DFT results

[RPBE ΔSCF on r2SCAN+rVV10 geometries] 1 ML H(fcc)/Ru(0001), surface Ru atom (bonded to 3 H and 9 Ru, and to Si of the adsorbate; 0.2 Å above the adsorbate-free surface's top heavy atom; one of 2 alike) beside intact adsorbed SiH3, coverage 0.99 per nm² (remark: its lab check passed, but had no case like this; a bond of the surface opens): core-level Ru 3d5/2 binding energy (from the Fermi level, calibrated to one measured line) = 280.02 eV, core-level Ru 3d5/2 binding-energy shift (relative to the substrate's own line) = 0.02 eV